alpha-Al2O3 (space group R-3c), interstitial Rh, charge +2, spin 1/2, about Ci symmetry, nucleus: Al with 6 O at 1.80 to 2.10 Å, 2.86 Å from the atom with the most spin, mean of 2 alike by HSE06 (remark: the isotropic part lacks core polarization) → isotropic ²⁷Al hyperfine coupling a -2.93 MHz, axial ²⁷Al hyperfine coupling b (A∥ = a + 2b) 0.67 MHz
aluminum nitride (AlN), H in an interstitial position neighboring Zn incorporated on the Al sublattice, charge -1, spin 1/2, about Cs symmetry, nucleus: Al with 4 N at 1.84 to 1.91 Å, 3.9 Å from the atom with the most spin, mean of 2 alike by HSE06 (remark: this charge is never the stable one; the isotropic part lacks core polarization) → isotropic ²⁷Al hyperfine coupling a 38.1 MHz, axial ²⁷Al hyperfine coupling b (A∥ = a + 2b) 3.50 MHz